r2SCAN meta-GGA gives an O atom (bonded to 1 Ga and 3 Zn; 3.93 Å from the defect) at interstitial H (charge +1; as a hydroxyl; nearest metals Ga at 2.3 Å, Ga at 2.6 Å, In at 2.8 Å, In at 3.1 Å and In at 3.1 Å) in amorphous phase of InGaZnO4 (3 K/ps quench) (remark: not checked against measurements; a learned potential made the glass; without the cell's charged background, about 0.2 eV higher per unit of positive charge; with the core hole its sign may differ) an initial-state O 1s binding-energy shift (relative to its element's mean in the defect-free film) of 0.27 eV and an initial-state O 1s binding-energy shift (relative to the same atom without the defect) of 0.07 eV.